Y₂AsSe (R-3m) by DFT-r2SCAN => selenium 4p band centre (filled states only, Fermi level at zero) -4.93 eV
Np₃Rh₄P₄ (Immm) by DFT-r2SCAN => phosphorus 3p band centre (filled states only, Fermi level at zero) -4.22 eV
Li₂MnSbSe₄ (P2/m) by DFT-r2SCAN => selenium 4p band centre (filled states only, Fermi level at zero) -2.73 eV
Y₃Bi₂S (P-3m1) by r²SCAN+rVV10 => sulfur 3p band centre (filled states only, Fermi level at zero) -5.24 eV
Np₂TcIr₃P₄ (P-4m2) by DFT-r2SCAN => iridium 5d band centre (filled states only, Fermi level at zero) -3.81 eV, n(P 3p) per atom summed over filled states 3.4, phosphorus 3p band centre (filled states only, Fermi level at zero) -5.21 eV
In₄GeS₃ (Pmmn) by r²SCAN+rVV10 => germanium 4p band centre (filled states only, Fermi level at zero) -3.24 eV, n(S 3p) per atom summed over filled states 4.6, sulfur 3p band centre (filled states only, Fermi level at zero) -4.30 eV
TlCrBrCl2 (P4/mmm) by r²SCAN+U+rVV10 => bromine 4p band centre (filled states only, Fermi level at zero) -3.82 eV, n(Cl 3p) per atom summed over filled states 5.5, chlorine 3p band centre (filled states only, Fermi level at zero) -4.30 eV
K₃SnAs₃ (Cm) by r²SCAN+rVV10 => arsenic 4s band centre (filled states only, Fermi level at zero) -10.74 eV, n(As 4p) per atom summed over filled states 3.8, arsenic 4p band centre (filled states only, Fermi level at zero) -2.71 eV
Ni4InSe8 (F-43m) by DFT-r2SCAN => selenium 4p band centre (filled states only, Fermi level at zero) -3.55 eV
Y₄BiAs₂Te (P2/m) by r²SCAN+rVV10 => tellurium 5p band centre (filled states only, Fermi level at zero) -4.09 eV
CsPaSe₂ (P2₁/m) by r²SCAN+rVV10 => selenium 4p band centre (filled states only, Fermi level at zero) -3.78 eV
Ag₂ZrTi₂S₆ (P-31m) by DFT-r2SCAN => sulfur 3p band centre (filled states only, Fermi level at zero) -4.04 eV
U₂Mn₁₂P₇ (P-6) by DFT-r2SCAN => phosphorus 3p band centre (filled states only, Fermi level at zero) -4.82 eV
Y₄Te₃S (R-3m) by r²SCAN+rVV10 => sulfur 3p band centre (filled states only, Fermi level at zero) -5.63 eV
BaHfCuAs₃ (Cmcm) by DFT-r2SCAN => arsenic 4s band centre (filled states only, Fermi level at zero) -10.78 eV, n(As 4p) per atom summed over filled states 4.1, arsenic 4p band centre (filled states only, Fermi level at zero) -2.80 eV
TiTaSi₂As₂ (P4mm) by DFT-r2SCAN => arsenic 4s band centre (filled states only, Fermi level at zero) -11.10 eV, n(As 4p) per atom summed over filled states 3.5, arsenic 4p band centre (filled states only, Fermi level at zero) -3.41 eV